DFT results

DFT (PBE) predicts that Rb3AuSn4 in Pmmn has a density of 4.70 g/cm³, an energy relative to competing phases of -64 meV/atom and an atomisation energy per atom of 2.60 eV atom⁻¹.
r2SCAN+U predicts that CuFeO5As in C2/c has a density of 4.81 g/cm³ and an energy relative to competing phases of 36 meV/atom.
r2SCAN meta-GGA predicts that IrMnLiSb in F-43m has a density of 10.14 g/cm³, an energy relative to competing phases of 80 meV/atom, an atomisation energy per atom of 4.07 eV atom⁻¹ and a Fermi-level density of states of 0.22 per eV per atom.
r2SCAN meta-GGA predicts that LuScZrO5 in Cc has a density of 6.18 g/cm³ and an atomisation energy per atom of 7.28 eV atom⁻¹.
DFT (PBE) predicts that Ru2EuP2 in I4/mmm has a density of 8.02 g/cm³, an atomisation energy per atom of 5.46 eV atom⁻¹ and a Fermi-level density of states of 0.53 per eV per atom.
r2SCAN+rVV10 gives MoCuCl4 in R-3 a density of 3.42 g/cm³ and an atomisation energy per atom of 3.54 eV atom⁻¹.
r2SCAN+rVV10 predicts that SnTl4Se3 in I4/mcm has a density of 8.77 g/cm³, an energy relative to competing phases of 34 meV/atom, an atomisation energy per atom of 3.03 eV atom⁻¹ and a Fermi-level density of states of 0.00 per eV per atom. As measured, SnTl4Se3 (tetragonal, P4/ncc) has a density of 8.43 g/cm³ (calculated from lattice parameters, X-ray).
DFT (PBE) gives AlNiGe in F-43m a density of 5.82 g/cm³, an energy relative to competing phases of 26 meV/atom, an atomisation energy per atom of 4.38 eV atom⁻¹ and a Fermi-level density of states of 0.35 per eV per atom.